First-principles data

Hf5NiRu4 (P4/mmm) | LDA (remark: doubtful: it includes the strain energy of another functional's geometry) | formation energy -0.67 eV/atom
Cs2F12Ge2LiNa (C2) | rSCAN (remark: doubtful: it includes the strain energy of another functional's geometry) | formation energy -2.95 eV/atom
AlInGe2O7 (Imma) | PBEsol | formation energy -1.93 eV/atom
KPZn (P63/mmc) | PET-MAD-S 1.6+D3(BJ) (machine-learned potential) | formation energy -0.62 eV/atom